{"formula": "La3Au4Ga2", "sg": "C2/m", "xc": "r2SCAN", "L*": 79, "a* (CIELAB colour)": 1, "CIE b*": 10, "C* value in CIELAB color space": 10}